Computed values

Q: What does r2SCAN give for O vacancy in the vicinity of the a-InGaZnO₄/a-SiO₂ interface (model no. 2) (4.4 Å into the amorphous InGaZnO4 from interface 2, at a site bonded to 1 Ga + 1 In + 1 Zn) (remark: one site in one model; shallow levels aren't counted; the defect moves or rebonds away from this site; a lower structure may be missing)?
A: The stable charge across the gap of amorphous InGaZnO4 is 2 e.